Simulation summary

With r2SCAN+U+rVV10, we obtain for Pb₂CuCl₆ (P2₁/c) a Bader partial charge averaged over Pb sites of 1.37 e, a Bader partial charge averaged over Cu sites of 1.01 e and a Bader partial charge averaged over Cl sites of -0.63 e.

With DFT-r2SCAN, we obtain for URu₄B₄ (I4₁/acd) a Bader partial charge averaged over U sites of 1.73 e, a Bader partial charge averaged over Ru sites of -0.18 e and a Bader partial charge averaged over B sites of -0.26 e.

With r2SCAN+rVV10, we obtain for Li3(NH3)12AsSe4 (I-43m) a Bader partial charge averaged over Li sites of 0.89 e, a Bader partial charge averaged over As sites of 0.67 e, a Bader partial charge averaged over N sites of -1.20 e, a Bader partial charge averaged over H sites of 0.39 e and a Bader partial charge averaged over Se sites of -0.72 e.

Calculations on AgIn₅Ga₄ (P4/mmm) with DFT-r2SCAN yield a Bader partial charge averaged over Ag sites of -0.25 e, a Bader partial charge averaged over In sites of 0.13 e and a Bader partial charge averaged over Ga sites of -0.10 e.

With DFT-r2SCAN, we obtain for VMn₂CoIr₂Ga₂ (P4̄m2) a Bader partial charge averaged over V sites of 0.91 e, a Bader partial charge averaged over Mn sites of 0.63 e, a Bader partial charge averaged over Co sites of -0.01 e, a Bader partial charge averaged over Ir sites of -1.47 e and a Bader partial charge averaged over Ga sites of 0.39 e.

With DFT-r2SCAN, we obtain for ScPd₃Zn₂ (Cmmm) a Bader partial charge averaged over Sc sites of 1.62 e, a Bader partial charge averaged over Pd sites of -0.73 e and a Bader partial charge averaged over Zn sites of 0.28 e.

Calculations on LaEu₃V₄O₁₆ (C222) with DFT-r2SCAN yield a Bader partial charge averaged over La sites of 2.25 e, a Bader partial charge averaged over Eu sites of 2.21 e, a Bader partial charge averaged over V sites of 2.26 e and a Bader partial charge averaged over O sites of -1.12 e.

With r2SCAN+rVV10, we obtain for C12H7N2O7Pr (Cc) a Bader partial charge averaged over Pr sites of 2.34 e, a Bader partial charge averaged over C sites of 0.58 e, a Bader partial charge averaged over O sites of -1.28 e, a Bader partial charge averaged over N sites of -1.34 e and a Bader partial charge averaged over H sites of 0.34 e.

Calculations on C₃₀H₃₂Cl₂Cu₂N₆O₂S₂ (C2/m) with r2SCAN+rVV10 yield a Bader partial charge averaged over N sites of -1.32 e, a Bader partial charge averaged over H sites of 0.08 e, a Bader partial charge averaged over Cu sites of 0.72 e, a Bader partial charge averaged over C sites of 0.17 e, a Bader partial charge averaged over O sites of -1.34 e and a Bader partial charge averaged over S sites of 1.36 e.

With DFT-r2SCAN, we obtain for Sc₂AgSi₂ (P4/mbm) a Bader partial charge averaged over Sc sites of 1.52 e, a Bader partial charge averaged over Ag sites of -0.79 e and a Bader partial charge averaged over Si sites of -1.13 e.

Calculations on NaRe2O2Cl6 (Immm) with r2SCAN+rVV10 yield a Bader partial charge averaged over Na sites of 0.90 e, a Bader partial charge averaged over Re sites of 2.04 e, a Bader partial charge averaged over O sites of -0.97 e and a Bader partial charge averaged over Cl sites of -0.51 e.

With DFT-r2SCAN, we obtain for CaRuIrC₂ (I4̄m2) a Bader partial charge averaged over Ca sites of 1.45 e, a Bader partial charge averaged over Ru sites of 0.33 e, a Bader partial charge averaged over Ir sites of 0.00 e and a Bader partial charge averaged over C sites of -0.89 e.